{"formula": "C8H3ClO3", "sg": "P-1", "xc": "r2SCAN+rVV10", "volume per atom [Å^3/atom]": 11.8}
{"formula": "β1-divanadium hydride", "xc": "r²SCAN", "volume per atom [Å^3/atom]": 9.5}
{"formula": "Fr2RbYF6", "sg": "Fm-3m", "xc": "r²SCAN", "volume per atom [Å^3/atom]": 22.9}
{"formula": "Sr2MgGa3Al4", "sg": "P-4m2", "xc": "r²SCAN", "volume per atom [Å^3/atom]": 21.9}
{"formula": "Ba4La4Cu4O9(BO3)3", "sg": "Pmm2", "xc": "r2SCAN+U", "volume per atom [Å^3/atom]": 14.4}
{"formula": "TiV2Al", "sg": "P4/mmm", "xc": "r²SCAN", "volume per atom [Å^3/atom]": 15.1}
{"formula": "PdSbAs2", "sg": "C2/m", "xc": "r²SCAN", "volume per atom [Å^3/atom]": 20.9}
{"formula": "Ca2GaSi", "sg": "P21/m", "xc": "r²SCAN", "volume per atom [Å^3/atom]": 25.0}
{"formula": "CaAuZn2", "sg": "Cmcm", "xc": "r²SCAN", "volume per atom [Å^3/atom]": 20.2}
{"formula": "Fe2CuAl3", "sg": "P4/mmm", "xc": "r²SCAN", "volume per atom [Å^3/atom]": 12.3}
{"formula": "AgGaCl5", "sg": "C2/c", "xc": "r2SCAN+rVV10", "volume per atom [Å^3/atom]": 26.6}
{"formula": "Nb6MnGa2", "sg": "P-62m", "xc": "r²SCAN", "volume per atom [Å^3/atom]": 16.8}
{"formula": "Cu2ZrTeSeS", "sg": "C2/m", "xc": "r²SCAN", "volume per atom [Å^3/atom]": 21.2}
{"formula": "Sr5RhAu2", "sg": "C2/c", "xc": "r²SCAN", "volume per atom [Å^3/atom]": 34.0}
{"formula": "HgFe2Cl6", "sg": "P21/c", "xc": "r2SCAN+U+rVV10", "volume per atom [Å^3/atom]": 26.8}
{"formula": "LaCu2Ga2", "sg": "P4/nmm", "xc": "r²SCAN", "volume per atom [Å^3/atom]": 18.3}